Computed values

[HSE] alpha-quartz silica, (N_{O}–Mg_{Si}) defect complex, charge +1, spin 1, about C1 symmetry, nucleus: O with 1 Si at 1.57 Å and 1 Mg at 1.84 Å, 2.86 Å from the atom with the most spin: principal ¹⁷O hyperfine value (smallest in size) = 0.32 MHz, principal ¹⁷O hyperfine value (middle in size) = 0.60 MHz, principal ¹⁷O hyperfine value (largest in size) = -4.12 MHz, core-polarization part of the isotropic ¹⁷O hyperfine coupling = 1.07 MHz